First-principles data

PET-OMAD-S (machine-learned potential) gives ZrPt2Cu (I4/mmm) a G_VRH of 74.50 GPa, a Young's modulus (Voigt–Reuss–Hill average) of 198.3 GPa, a single-crystal elastic constant C11 of 246.6 GPa, a single-crystal elastic constant C12 of 173.9 GPa, a single-crystal elastic constant C13 of 155.5 GPa and a single-crystal elastic constant C33 of 298.0 GPa. PET-OMat-S (machine-learned potential) predicts that InB2AlP4 (Pm, monoclinic) has a G_VRH of 55.51 GPa, a Young's modulus (Voigt–Reuss–Hill average) of 138.3 GPa, a maximum phonon frequency at Γ (simulation cell) of 704.8 1/cm, a polycrystalline Poisson's ratio ν (Hill average) of 0.246, a Vickers hardness (empirical model) of 8.381 GPa and a polycrystalline longitudinal sound velocity of 6.890 km/s. MACE-MPA-0 (machine-learned potential) gives Ba2ScAgO4 (P4/mmm, tetragonal) a G_VRH of 28.66 GPa, a Young's modulus (Voigt–Reuss–Hill average) of 76.88 GPa, a single-crystal elastic constant C11 of 152.6 GPa, a single-crystal elastic constant C12 of 45.48 GPa, a single-crystal elastic constant C13 of 40.52 GPa and a single-crystal elastic constant C33 of 168.9 GPa. SevenNet-l3i5 (machine-learned potential) predicts that Ir3Ga (P4/mmm, tetragonal) has a G_VRH of 68.61 GPa, a Young's modulus (Voigt–Reuss–Hill average) of 189.8 GPa, a single-crystal elastic constant C11 of 415.5 GPa, a single-crystal elastic constant C12 of 157.1 GPa, a single-crystal elastic constant C13 of 237.9 GPa and a single-crystal elastic constant C33 of 334.6 GPa. MACE-MPA-0+D3(BJ) (machine-learned potential) gives CdHfN2 (I-42d, tetragonal) a G_VRH of 41.26 GPa, a Young's modulus (Voigt–Reuss–Hill average) of 111.7 GPa, a single-crystal elastic constant C11 of 152.6 GPa, a single-crystal elastic constant C12 of 108.4 GPa, a single-crystal elastic constant C13 of 112.0 GPa and a single-crystal elastic constant C33 of 182.5 GPa. PET-MAD-S 1.6 (machine-learned potential) predicts that GaIn4As5 (Cm, monoclinic) has a G_VRH of 27.64 GPa, a Young's modulus (Voigt–Reuss–Hill average) of 71.23 GPa, a polycrystalline Poisson's ratio ν (Hill average) of 0.289, a Vickers hardness (empirical model) of 4.173 GPa, a polycrystalline longitudinal sound velocity of 4.109 km/s and a transverse elastic wave velocity in the polycrystal of 2.240 km/s. PBEsol+D3(BJ) gives SrAl2P2 (R-3m, rhombohedral) a G_VRH of 43.52 GPa, a Young's modulus (Voigt–Reuss–Hill average) of 108.1 GPa, a single-crystal elastic constant C11 of 141.6 GPa, a single-crystal elastic constant C12 of 33.64 GPa, a single-crystal elastic constant C13 of 38.74 GPa and a single-crystal elastic constant C33 of 124.6 GPa. PET-OMat-S (machine-learned potential) gives PdNiGeSi (Pmn21, orthorhombic) a G_VRH of 49.10 GPa, a Young's modulus (Voigt–Reuss–Hill average) of 131.4 GPa, a polycrystalline Poisson's ratio ν (Hill average) of 0.338, a polycrystalline longitudinal sound velocity of 5.125 km/s, a transverse elastic wave velocity in the polycrystal of 2.534 km/s and an elastic Debye temperature θD of 347.8 K.